Computed values

crystal & space group & functional & cell volume per atom [Å^3/atom] \\
\hline
B4As3P & P-43m & SCAN+rVV10 & 13.1 \\
C8H6N2O2Te4 & P-1 & HSE06+D3(BJ) & 13.9 \\
LaAgAuGa2 & P4/nmm & r2SCAN+rVV10 & 20.7 \\
NaZnCdInS4 & P1 & MACE-MPA-0 (machine-learned potential) & 25.1 \\